First-principles data

## MgCp2 adsorbed on bare InP(110), coverage 0.68 per nm², intact
RPBE-D3//r2SCAN+rVV10 results
remark: the same calculation in r2SCAN+rVV10 missed its lab check; partly dissociated, with a bond stretched by over 18%
adsorption energy (negative if bound): -1.09 eV

## Be-Hf co-doped wurtzite GaN with 16.7% Be and 16.7% Hf on the cation sites, 0 GPa, one Ga32Be8Hf8N48 quasirandom supercell, spatially uniform +P to −P switching through P6_3/mmc
HSE06 on r2SCAN+rVV10 geometries results
calculated band gap (at the transition state): 2.4 eV

## Al2O3 on As-terminated GaAs(001), As atom (bonded to 2 Ga at 2.39 to 2.48 Å and 1 Al at 2.56 Å; 4.8 Å from the defect's centre; 0.7 Å into the GaAs from the interface) at an As dangling bond (backed by two Ga and one Al) (charge -1; 0.7 Å into the GaAs from the interface) in a stack
HSE06 ΔSCF results
remark: atoms' shifts narrowly missed their lab check; one small model of the interface
core-level As 3d binding-energy shift (relative to the mean line inside the GaAs without the defect): -0.93 eV

## 4H-SiC (space group P63mc), Pt on Si's site, 4H polytype, hexagonal (h) Si site, charge -1, 3 unpaired electrons
HSE06 (partly with r2SCAN force constants) + T-matrix results
remark: not checked against measurements; the defect's scattering is probably a little low; a charged defect's resonance can depend on the cell's size; leaves out scattering by the defect's spin or reorientation; from a small supercell, whose images affect the defect strongly
lowest resonant phonon-scattering frequency (sharp or broad, from the scattering phase shifts): 3.0 THz